r2SCAN meta-GGA gives the (011) surface plane of Ir3Mo2B5 (Imm2) (top layer Mo, then B, Ir, B, Mo and B) a work function Φ of 4.98 eV. r2SCAN meta-GGA predicts that Ge on Y's site next to interstitial H in cubic Y2O3 (Ia-3) has a metastable trap level Et − Ev (2+/+) of 2.99 eV, a metastable trap level Et − Ev (+/0) of 1.99 eV, a metastable trap level Et − Ev (0/−) of 3.90 eV, a metastable trap level Et − Ev (−/2−) of 2.69 eV and a metastable trap level Et − Ev (2−/3−) of 4.71 eV. r²SCAN+rVV10 predicts that the (100) surface plane of ZnBa2S3 (Pnma) (top layer Ba, then S (out of ZnS), a half layer of Ba, S, Zn (out of ZnS) and S) has an occupied surface-state level above the bulk VBM of 0.36 eV, a depth of empty surface states below the conduction band minimum of 0.56 eV and a directionally averaged tensile surface stress of 0.0 N/m. HSE06 hybrid DFT predicts that Mg_Cu in HgCuAgSiSe4 (I-4) (remark: further charges may be stable) has a trap level Et − Ev (+/0) of 0.85 eV and a trap depth Ec − Et (+/0) of 0.00 eV. HSE06 hybrid DFT predicts that the In_Sn–Ga_Sn complex in rutile tin dioxide (remark: the host may rearrange around Ga_Sn–In_Sn(0)) has a trap level Et − Ev (0/−) of 1.00 eV and a trap depth Ec − Et (0/−) of 1.84 eV. r²SCAN with HSE06 band edges predicts that V_Mg in MgB9N (R-3m) (remark: further charges may be stable) has a zero-phonon transition energy for electron capture by the q = -1 defect of 1.31 eV, a structural relaxation energy after a defect of charge -1 captures an electron of 0.17 eV, an average phonon energy ⟨ħω⟩ for electron trapping at a defect of charge -1 of 102 meV, a lower bound on the HR factor for electron capture at charge -1 of 1.7, a classical CC-diagram barrier to nonradiative electron trapping by a defect of charge -1 of 1.88 eV and a vertical emission energy for radiative electron capture by the -1 state of 1.13 eV. r2SCAN meta-GGA predicts that the (100) surface plane of SnCrRu2 (Fm-3m) (top layer a half layer of Ru, then CrSn) has a sphere-integrated magnetisation of the outermost chromium atoms of 2.55 μB. r²SCAN+rVV10 predicts that NiCa2Sr (Cmcm) has a formation energy from the elements of 0.04 eV per atom. r²SCAN+rVV10 predicts that the (0001) surface plane of ordered WSe1.5S0.5 (P-6m2) (top layer Se, then W, Se and S, from the bulk band edges) has an ionization potential of 5.09 eV. HSE06 hybrid DFT predicts that Ge_i in Y4GeO8 (Pnma) (remark: further charges may be stable) has a trap level Et − Ev (4+/2+) of 2.45 eV, a trap depth Ec − Et (4+/2+) of 2.56 eV, a trap level Et − Ev (2+/0) of 2.90 eV and a trap depth Ec − Et (2+/0) of 2.11 eV. r²SCAN+rVV10 with HSE06 band edges gives Co_Mo in molybdenite (molybdenum disulfide) (P6_3/mmc) a zero-phonon transition energy for electron capture by the q = 0 defect of 0.80 eV, a structural relaxation energy after a defect of charge 0 captures an electron of 0.11 eV, an average phonon energy ⟨ħω⟩ for electron trapping at a defect of charge 0 of 27 meV, a lower bound on the HR factor for electron capture at charge 0 of 4.1, a classical CC-diagram barrier to nonradiative electron trapping by a defect of charge 0 of 1.06 eV and a vertical emission energy for radiative electron capture by the 0 state of 0.69 eV. r2SCAN meta-GGA predicts that the (110) surface plane of Heusler InMnCu2 (top layer InMnCu2, then InMnCu2) has a surface relaxation Δz of the outer Cu atoms (relative to the slab center, outward positive) of -0.09 angstrom, a surface relaxation Δz of the outer Mn atoms (relative to the slab center, outward positive) of 0.01 angstrom and a surface relaxation Δz of the outer In atoms (relative to the slab center, outward positive) of 0.21 angstrom. r2SCAN meta-GGA gives the (100) surface plane of InNi2La2 (P4/mbm) (top layer La, then Ni) a directionally averaged tensile surface stress of 1.1 N/m. r²SCAN+rVV10 with HSE06 band edges gives As_In in wurtzite indium arsenide (P6_3mc) (remark: further charges may be stable) a trap level Et − Ev (2+/+) of 0.13 eV and a trap depth Ec − Et (2+/+) of 0.34 eV. r²SCAN+rVV10 predicts that the (001) surface plane of stannite-type ZnCu2SiTe4 (top layer a half layer of Cu, then 2 Te) has a surface relaxation Δz of the outer Cu atoms (relative to the slab center, outward positive) of -1.18 angstrom. HSE06 hybrid DFT predicts that Se on As's site in Ge2SiAs3 (C2/m) (site 4i at 0.34 0 0.33) has a trap level Et − Ev (+/0) of 1.06 eV and a trap depth Ec − Et (+/0) of 0.04 eV. r²SCAN+rVV10 with HSE06 band edges gives S_F in L-antimony(III) oxyfluoride (Pnma) (remark: further charges may be stable) a PL band width W(300 K) for electron capture by the 0 state of 0.50 eV. r²SCAN+U gives a disordered solid solution of Cu0.625Ni0.375WO4 (P2/c) a mixing enthalpy of 8.0 meV per atom, an alloy interaction parameter of 0.205 eV per shared site, a volumetric mass density of 7.88 g/cc and an excess volume over the linear Vegard interpolation between end members of -0.9 %. DD-RSH-CAM gives H_i in Li3BS3 (lithium orthothioborate) (Pnma) a trap level Et − Ev (+/−) of 2.66 eV and a trap depth Ec − Et (+/−) of 2.80 eV. HSE06 hybrid DFT gives a disordered solid solution of ZnGeP0.214As1.786 (I-42d) an energy gap to the conduction band edge at the zone-boundary point k = (0.5, 0.5, 0) of 1.37 eV. r2SCAN meta-GGA gives the (10-10) surface plane of HfTe (P-6m2) (top layer Hf, then Te and, on the other side, top layer Te, then Hf) a γ_avg of 1.33 J m-2 and a half the trace of the mean surface stress tensor (tensile positive) of -1.4 N/m. DD-RSH-CAM predicts that V_F in Nb2OF8 (P2/c) (Wyckoff site 4g, x = 0.46, y = 0.1, z = 0.08) has a trap level Et − Ev (+/0) of 6.48 eV and a trap depth Ec − Et (+/0) of 2.96 eV. r2SCAN meta-GGA gives the V_In–Sn_Ga complex in InGaZnO4 (IGZO) (P2/m) (ordered arrangement of the alloy atoms) (remark: Sn_Ga–v_In(-1) can rearrange into a lower defect; Sn_Ga–v_In(-2) can rearrange into a lower defect; Sn_Ga–v_In can rearrange into a lower defect) a trap level Et − Ev (−/2−) of 0.46 eV. r²SCAN with HSE06 band edges gives Zn_i in wurtzite-derived WZn3N4 (remark: further charges may be stable) a trap level Et − Ev (2+/+) of 2.66 eV, a trap depth Ec − Et (2+/+) of 1.18 eV, a trap level Et − Ev (+/0) of 2.71 eV and a trap depth Ec − Et (+/0) of 1.13 eV. r2SCAN meta-GGA gives the (100) surface plane of Cr2Yb2C3 (C2/m) (top layer C, then Cr) a work function Φ of 3.63 eV. r2SCAN meta-GGA gives the (110) surface plane of L21 InAu2Tm (top layer InAu2Tm, then InAu2Tm) a work function Φ of 4.08 eV. HSE06 hybrid DFT gives Mg on In's site next to a vacancy of P in zinc-blende InP (F-43m) a binding energy of the complex for p-type limit, EF = Ev (> 0 is attractive) of 1.02 eV, a binding energy of the complex for EF = Ev + Eg/2 (> 0 is attractive) of 0.59 eV, a binding energy of the complex for n-type limit, EF = Ec (> 0 is attractive) of 0.05 eV and a binding energy of the complex for neutral defects (> 0 is attractive) of 1.80 eV. HSE06 hybrid DFT gives the O_C–B_C complex in 4H-silicon carbide (P6_3mc) a binding energy of the complex for B_C[−] + O_C[2+] → (B_C–O_C)[+] (> 0 is attractive) of 1.09 eV, a binding energy of the complex for B_C[−] + O_C[+] → (B_C–O_C)[0] (> 0 is attractive) of 0.73 eV and a binding energy of the complex for B_C[−] + O_C[0] → (B_C–O_C)[−] (> 0 is attractive) of 0.45 eV. r2SCAN meta-GGA gives the (001) surface plane of AlAu2U (Pnma) (top layer 2 Au, then UAl) a specific surface energy of 1.23 J m-2. r2SCAN meta-GGA predicts that a neutral Ge vacancy in Hg2GeSiP4 (I-4) (Ge-rich) (remark: ends as P on Ge's site beside a vacancy of P) has a Δμ_tot of 0.0 μB. r²SCAN+rVV10 with HSE06 band edges gives V_Sb in MgSr2Sb2 (Cmc2_1) (Wyckoff 4a (0, 0.44, 0.79), at the chemical potential limit that most favors the defect) an E_f(q = +3, EF = E_VBM) of 0.30 eV, an E_f(q = +2, EF = E_VBM) of 0.13 eV, an E_f(q = +1, EF = E_VBM) of 0.59 eV, an E_f(q = 0, EF = E_VBM) of 1.86 eV and an E_f(q = -1, EF = E_VBM) of 3.54 eV. r2SCAN meta-GGA gives the (110) surface plane of HfCa2S4 (Cmmm) (top layer a half layer of Ca, then S, from the bulk band edges) an ionization potential of 3.49 eV.